Computed values

1. BaMgCu2 [R-3m, rhombohedral]: SevenNet-l3i5 (machine-learned potential) (remark: without LO-TO splitting) highest zone-center phonon frequency 250 cm⁻¹
2. LaCrF6 [Fm-3m]: r²SCAN+rVV10 formation energy -3.72 eV per atom
3. Cd2HgS2Te [Imm2, orthorhombic]: PET-MAD-S 1.6 (machine-learned potential) lowest optical phonon at the zone centre (negative if imaginary) 27.39 cm⁻¹
4. Ba4CaInAl5 [P-6m2, hexagonal], Si at the Al position (Si(Al)) (4-fold site), substitution level 1/20: DFT-r2SCAN substitution energy -0.16 eV
5. SiO2 [P2_12_12_1, orthorhombic], Mg at the Si position (Mg(Si)) (site 2 of 2), substitution level 1/16: DFT-r2SCAN theoretical widest gap near the Fermi level 5.378 eV, theoretical gap between filled and empty levels 0.187 eV [expt.: undoped SiO2 (hexagonal, P3121): band gap = 8.9 eV (direct)]
6. La3Al2 [P4/mbm, tetragonal]: DFT-PBEsol density of states within about 0.4 eV of the Fermi level 1.315 states/eV per atom
7. YLu3Sc4In4O2 [Amm2, orthorhombic]: SevenNet-0 (machine-learned potential) shear modulus (Hill average) 20.48 GPa, Young's modulus (Hill average) 56.17 GPa, highest zone-centre vibration of the computed cell 327.1 cm⁻¹, energy of mixing from Y2Sc2In2O and Lu2Sc2In2O in the I4/mmm structure -4.825 meV/atom, Poisson's ratio (Hill average) 0.371, longitudinal speed of sound in a polycrystal 3.840 km/s
8. MgBi4O8 [P1, triclinic]: r²SCAN0 (remark: doubtful) theoretical widest gap near the Fermi level 3.078 eV
9. TiMo8(110) surface [I4/mmm, tetragonal], 13.3 Å thick film: LDA (VWN) (remark: doubtful) density of states within about 0.2 eV of the Fermi level 0.808 states/eV per atom
10. LaPtGe3(100) surface [I4mm, tetragonal], 6.7 Å thick film: TM (remark: doubtful: it includes the strain energy of another functional's geometry) surface energy 1.07 J/m²
11. Nb3Cr [Fm-3m], (110) surface, 6.7 Å film: r²SCAN+SOC work function 4.61 eV
12. Ta7Se12 [C2/m, monoclinic], 2D sheet, N = 2 layers: rev-vdW-DF2 density of states within about 0.2 eV of the Fermi level 0.492 states/eV per atom
13. HfZrCuSi4, thin (001)-oriented layer, ≈7-Å-thick layer with the outermost Cu substituted by Au, indices in the ordered crystal's lattice basis: DFT-HSE06 theoretical band gap 0.00 eV
14. In4GaTe3Se2 [C2/m], neutral Ga-on-In antisite (site 1 of 2), 30-atom cell: DFT-HSE06 density of states within about 0.4 eV of the Fermi level 0.384 states/eV per atom
15. Al7P4As2Sb [R3m, rhombohedral], neutral As-on-Al antisite defect (As(Al)) (site 7 of 7), calculated in a cell of 56 atoms: DFT-HSE06 theoretical widest gap near the Fermi level 0.321 eV, theoretical gap between filled and empty levels 0.321 eV
16. IrSi(100) surface [P2_1/c, monoclinic], 8.4 Å thick film: DFT-r2SCAN surface energy 1.75 J/m²